1. Ba<sub>6</sub>MgAg (I4/mmm): DFT-HSE06 bulk elastic modulus 11 GPa
2. Cd3HgSe4 (Pmm2): DFT-r2SCAN bulk elastic modulus 52 GPa
3. BaCaZnSe3 (Cm): MACE-MPA-0 (machine-learned potential) bulk elastic modulus 28 GPa
4. dibismuth tetroxide (BiO<sub>2</sub>) (I4<sub>1</sub>/amd): DFT-PBEsol bulk elastic modulus 113 GPa
5. ScSiTe<sub>3</sub> (P-31m): HSE06+D3 bulk elastic modulus 20 GPa
6. Rb<sub>2</sub>NaP (P6<sub>3</sub>/mmc): DFT-r2SCAN bulk elastic modulus 16 GPa
7. MnFePtPd (Imm2), in the unit cell of MnFePtNi: DFT-PBEsol bulk elastic modulus 275 GPa
8. MnRu2Al3 (P4/mmm): DFT-r2SCAN (remark: doubtful) bulk elastic modulus 164 GPa
9. Cs<sub>2</sub>K<sub>2</sub>ZnBi<sub>2</sub> (R-3m): DFT-r2SCAN bulk elastic modulus 11 GPa
10. Ag<sub>2</sub>TeI<sub>6</sub> (R-3): rVV10 bulk elastic modulus 22 GPa
11. dicopper selenide (Cu<sub>2</sub>Se) (Cmcm): DFT-PBEsol bulk elastic modulus 53 GPa
12. TaW<sub>2</sub> (Fd-3m): DFT-PBEsol bulk elastic modulus 273 GPa
13. W2N (P-31m): DFT-r2SCAN bulk elastic modulus 352 GPa
14. PbSi<sub>6</sub>CGe<sub>6</sub> (Cm): PET-OMAD-S (machine-learned potential) bulk elastic modulus 77 GPa
15. RbNa2Bi (Fm-3m): WC bulk elastic modulus 17 GPa
16. ZrZn<sub>2</sub>Sb (I-4m2): PET-OMAD-S (machine-learned potential) bulk elastic modulus 98 GPa
17. SrMnSn<sub>3</sub> (Pm-3m): SevenNet-l3i5 (machine-learned potential) (remark: not the ground state) bulk elastic modulus 50 GPa
18. Zr3SnN (Cmcm): DFT-r2SCAN bulk elastic modulus 144 GPa
19. rock-salt yttrium monoarsenide: DFT-r2SCAN bulk elastic modulus 82 GPa
20. GdInSe2 (R-3m): DFT-PBEsol bulk elastic modulus 41 GPa
21. TiNb<sub>6</sub>In (Amm2): MACE-MPA-0 (machine-learned potential) bulk elastic modulus 157 GPa
22. AuSn (Cmmm): PET-MAD-S 1.6 (machine-learned potential) (remark: doubtful) bulk elastic modulus 79 GPa
23. YFeC<sub>2</sub> (Cc): PET-OMat-S (machine-learned potential) bulk elastic modulus 159 GPa
24. Eu<sub>2</sub>Pt<sub>6</sub>Si (C2/m): PET-OMat-S (machine-learned potential) bulk elastic modulus 140 GPa